Crystal & Space group & Theory & Valence-band spin splitting Δv [meV] & Spin-splitting coefficient αVB [eV Å] & Energy separation of the spin-split conduction bands [meV] & Spin-splitting coefficient αCB [eV Å] \\
\hline
TaZn2LaBa2O8 & No. 123 & r²SCAN+SOC & 0.00 & 0.00 & 0.00 & 0.00 \\